Computed values

- gallia in Pmn2_1: r2SCAN theoretical minimum vertical gap between the valence and conduction bands 2.51 eV [experiment: Ga2O3 (β, C2/m): smallest direct gap = 4.9 eV (ARPES)]